Simulation summary

AlCu4Ti3 in Pmm2, no. 25
functional: r2SCAN meta-GGA
cell parameter a: 3.020 angstrom
cell length b: 6.191 angstrom
c: 5.913 angstrom

ordered Hg0.75Zn0.25Te(11-20) in R3m, no. 160, 4.5 Å film
functional: DFT (PBEsol)
electron affinity (EA): 3.59 eV

TlO4Br in Pnma, (001) surface, 3.8 Å film
functional: MS0
remark: doubtful: it includes the strain energy of another functional's geometry
surface energy σ: 0.12 J/m²

ZrAg5 in P4/mmm, (110) surface, 8.3 Å film
functional: r2SCAN meta-GGA
nearest-neighbor distance averaged over all atoms: 2.870 angstrom
separation of the film's two opposite outermost atomic planes: 6.235 angstrom
shortest interatomic distance: 2.842 angstrom